r2SCAN gives neutral antisite Bi on the Pd sublattice (Bi_{Pd}) (site 1 of 4) in HfPd9Bi2 (P4/mmm, #123) (supercell size: 24 atoms) (remark: doubtful: the cell, or its vacuum, may be too small for this result) an avg. 1NN radial relaxation around the defect (+ outward, − inward) of 0.042 angstrom and a maximum atomic displacement in the host lattice of 0.063 angstrom.
r2SCAN predicts that a neutral O vacancy (4-fold site) in Bi2InFeO6 (R3) (30-atom cell) has an avg. 1NN radial relaxation around the defect (+ outward, − inward) of -0.055 angstrom and a maximum atomic displacement in the host lattice of 0.489 angstrom.
r2SCAN gives the neutral Cu vacancy (V_{Cu}) (next to 4 Cu, 4 Ga and 4 Pd) in Pd3Cu3Ga2 (Pmmm, #47) (supercell size: 32 atoms) an avg. 1NN radial relaxation around the defect (+ outward, − inward) of -0.018 angstrom and a maximum atomic displacement in the host lattice of 0.054 angstrom.
r2SCAN predicts that neutral antisite vanadium on the Ca sublattice in CaV2Ga4 (I4/mmm, #139) (supercell size: 28 atoms) (remark: doubtful) has an avg. 1NN radial relaxation around the defect (+ outward, − inward) of -0.095 angstrom and a maximum atomic displacement in the host lattice of 0.095 angstrom.
r2SCAN predicts that neutral antisite P on the N sublattice (P_{N}) (site 1 of 2) in Ga7N2P2As3 (P1, #1) (supercell size: 28 atoms) has an avg. 1NN radial relaxation around the defect (+ outward, − inward) of 0.268 angstrom and a maximum atomic displacement in the host lattice of 0.322 angstrom.
r2SCAN+rVV10 predicts that the neutral W vacancy (V_{W}) in tungsten tetrachloride (C2/m, #12) (supercell size: 40 atoms) has an avg. 1NN radial relaxation around the defect (+ outward, − inward) of 0.086 angstrom and a maximum atomic displacement in the host lattice of 0.500 angstrom.
PBEsol predicts that neutral antisite Mn on the Ag sublattice (Mn_{Ag}) in AgMnBr3 (C2/m, #12) (supercell size: 30 atoms) has an avg. 1NN radial relaxation around the defect (+ outward, − inward) of -0.110 angstrom and a maximum atomic displacement in the host lattice of 0.574 angstrom.
r2SCAN gives neutral antisite Ga on the Al sublattice (Ga_{Al}) (site 2 of 3) in Ga3Al3N2P4 (Pm, #6) (supercell size: 24 atoms) (remark: doubtful: the result may have an error that comes from the set-up or the analysis) an avg. 1NN radial relaxation around the defect (+ outward, − inward) of 0.070 angstrom.
HSE06 gives a neutral Zr vacancy in Sc2PbZrO6 (R3) (70-atom cell) an avg. 1NN radial relaxation around the defect (+ outward, − inward) of 0.373 angstrom and a maximum atomic displacement in the host lattice of 0.564 angstrom.
r2SCAN+D3(BJ) gives neutral antisite Ti on the Zr sublattice (Ti_{Zr}) in Zr2TiVS8 (P-3m1, #164) (supercell size: 36 atoms) an avg. 1NN radial relaxation around the defect (+ outward, − inward) of -0.098 angstrom.
r2SCAN predicts that a neutral Y vacancy in Y3PdIn5 (P31m) (27-atom cell) has an avg. 1NN radial relaxation around the defect (+ outward, − inward) of -0.051 angstrom and a maximum atomic displacement in the host lattice of 0.124 angstrom.
r2SCAN predicts that a neutral Pt vacancy in Hf3Pt2NiAl3 (P31m) (27-atom cell) has an avg. 1NN radial relaxation around the defect (+ outward, − inward) of -0.037 angstrom and a maximum atomic displacement in the host lattice of 0.084 angstrom.